DFT results

| compound | space group | system | theory | CBM effective mass [m₀] |
|---|---|---|---|---|
| SnPtS4 (tin platinum sulfide) | #156 | 1 + 1 superlattice | LDA (VWN) | 0.52 |
| ordered Mg0.25Zn0.75Se0.5Te0.5 | #5 | - | LDA+U | 0.11 |